{"formula": "Bi2FeScO6", "sg": "P4/mmm", "case": "at the lattice parameters of Bi2FeAlO6", "xc": "AM05", "total magnetic moment per atom [μB/atom]": 0.1}
{"formula": "InSbSe4", "sg": "P2/c", "xc": "HSE06+D3(BJ)", "remark": "doubtful: it includes the strain energy of another functional's geometry", "ΔE relative to the P2/m configuration [meV per atom]": -39.88}
{"formula": "ScRh2Ga", "sg": "Cmcm", "xc": "DFT (PBEsol)", "remark": "without LO-TO splitting", "highest Γ-point phonon frequency [cm⁻¹]": 278}
{"formula": "NbMoSe4", "sg": "Pmmn", "xc": "r²SCAN+D3(BJ)", "a-axis lattice constant [Å]": 3.385, "unit-cell parameter b [Å]": 12.82, "lattice parameter c [Å]": 5.861, "ρ_calc [g/cm³]": 6.588, "mean NN distance [Å]": 2.545}
{"formula": "LaPtAuAl2", "sg": "P4/nmm", "case": "on the lattice of LaPtAuGa2", "xc": "r2SCAN meta-GGA", "density of states within about 0.2 eV of the Fermi energy [states/eV per atom]": 0.566}
{"formula": "Mg4In3Sn", "sg": "P4/mmm", "case": "at the lattice parameters of Mg4In3Ga", "xc": "HSE06 hybrid DFT", "remark": "doubtful", "density of states within about 0.2 eV of the Fermi energy [states/eV per atom]": 0.313}
{"formula": "Pt2NiAgCo8", "sg": "P2/m", "case": "at the lattice parameters of Pt2NiAgCu8", "xc": "r2SCAN meta-GGA", "computed band gap [eV]": 0.0}
{"formula": "Ba6NiAu", "sg": "P-31c", "xc": "r2SCAN meta-GGA", "density of states within about 0.4 eV of the Fermi energy [states/eV per atom]": 0.910}
{"formula": "IrGa4Al", "sg": "I4/mcm", "case": "ε_biax = -3.6% in the (001) plane, all other strains zero", "xc": "r2SCAN meta-GGA", "remark": "doubtful: the average over energy may be far from the value at the Fermi level itself, and can even change the other way", "density of states within about 0.4 eV of the Fermi energy [states/eV per atom]": 0.346}
{"formula": "W4Cr9", "sg": "R-3m", "xc": "HSE06 hybrid DFT", "volume per atom [Å3/atom]": 13}
{"formula": "BaSr2Zn3O6", "sg": "C2", "xc": "MACE-MPA-0 (machine-learned potential)", "volume per atom [Å3/atom]": 16}
{"formula": "MgNi2Si3", "sg": "I4/mmm", "xc": "PET-OMat-S (machine-learned potential)", "C44 [GPa]": 26.69, "Voigt-Reuss-Hill Poisson ratio ν_VRH": 0.382, "polycrystalline P-wave velocity [km s⁻¹]": 5.930, "polycrystalline transverse sound velocity [km s⁻¹]": 2.591, "Θ_D (elastic) [K]": 358.6}